DFT results

Ho4Pt9Al24 (P-1, #2) | r2SCAN (remark: 4f moments left out) | magnetic moment 0.0 μB per atom
orthorhombic PdS2(001) with a cubic NaCl(100) overlayer | r2SCAN+rVV10 with HSE06 band edges | ΔE_v (NaCl relative to PdS2) -2.45 eV | ΔE_c (NaCl relative to PdS2) 3.33 eV